Calculated properties

LAK on r2SCAN geometries gives a Zn atom (bonded to 4 O at 1.92 to 2.29 Å) in a-InGaZnO (In:Ga:Zn = 1:4:1) (defect-free quenched configuration #1) (remark: such values missed their lab check; a learned potential made the glass) a ⁶⁷Zn quadrupolar coupling constant C_Q of 34.0 MHz.